Simulation summary

Crystal  Symmetry  Case  Theory  Remark  Result
Pb5CdTe6  C2/m  -  GGA-PBEsol  -  formation energy per atom -0.35 eV per atom
LiHS  Ama2  +6.75% [001]/[010] shear strain  GGA-PBEsol  -  elastic strain energy 4.852 meV/atom; shearing stress 1.521 GPa
PbGeP₂  P3m1  -  GGA-PBE  doubtful: it includes the strain energy of another functional's geometry  formation energy per atom 0.09 eV per atom
ordered Ge₀.₂₅Si₀.₇₅O₂  P2/m  -  GGA-PBE  -  conduction-band effective mass 0.44 m_e
ordered ZnSe₀.₈Te₀.₂  I-4m2  under biaxial strain of +2% in the (100) plane, other dimensions fixed  GGA-PBE  -  elastic strain energy 7.044 meV/atom; mean in-plane stress σ∥ (positive = tensile) 2.329 GPa
ordered In₀.₂₅Ga₀.₇₅Te  P3m1  -  LAK  doubtful: it includes the strain energy of another functional's geometry  formation energy per atom -0.43 eV per atom
WSe₂  -  free-standing 2D crystal  MACE-MPA-0+D3(BJ) (machine-learned potential)  -  average in-plane Young's modulus of the sheet 120.4 N/m
Ti3Mo3Co7  R3m  -1.5% biaxial strain in the (11-20) plane  EAM (force field)  -  elastic strain energy 5.568 meV/atom; mean in-plane stress σ∥ (positive = tensile) -4.430 GPa